Calculated properties

PBEsol predicts that LaPdGa5 [P4/mmm] has a volume of 19.3 Å³ per atom.